Calculations on trigonal Al<sub>2</sub>AuPt<sub>3</sub>Y<sub>2</sub> in P3m1 (fixed Y<sub>2</sub>Pt<sub>3</sub>NiAl<sub>2</sub> cell) with DFT-PBEsol yield a bulk resistivity at room temperature of 18.3 μΩ-cm.
Calculations on tetragonal HfSbSc in P4/nmm with DFT-PBEsol yield a bulk resistivity at room temperature of 38.8 μΩ-cm.
With DFT-PBEsol, we obtain for tetragonal CdPt<sub>2</sub>Ru in P4/mmm a bulk resistivity at room temperature of 17.0 μΩ-cm.
With DFT-r2SCAN, we obtain for ZrNiAl-type RuScSi a bulk resistivity at room temperature of 97.6 μΩ-cm.
Calculations on Au2GaSb in R3m with DFT-PBEsol yield a bulk resistivity at room temperature of 15.9 μΩ-cm.
With DFT-PBEsol, we obtain for orthorhombic Al<sub>4</sub>RhRu<sub>3</sub> in Pmmm a bulk resistivity at room temperature of 9.4 μΩ-cm.
Calculations on ZrTi2MoGe2 in P4mm with DFT-PBEsol yield a bulk resistivity at room temperature of 27.1 μΩ-cm.
With DFT-r2SCAN, we obtain for cubic Ag<sub>2</sub>InTi in F-43m a bulk resistivity at room temperature of 39.4 μΩ-cm.
Calculations on Ti6AuAs2 in P-62m with DFT-r2SCAN yield a bulk resistivity at room temperature of 50.1 μΩ-cm.
With DFT-r2SCAN, we obtain for ZrHfSn in P4/nmm a bulk resistivity at room temperature of 42.9 μΩ-cm.
Calculations on trigonal As<sub>2</sub>Lu<sub>3</sub>S in P-3m1 with DFT-r2SCAN yield a bulk resistivity at room temperature of 18.4 μΩ-cm.
With DFT-r2SCAN, we obtain for hexagonal SiTaZr in P-62m (fixed ZrMoSi cell) (remark: doubtful) a bulk resistivity at room temperature of 431.1 μΩ-cm.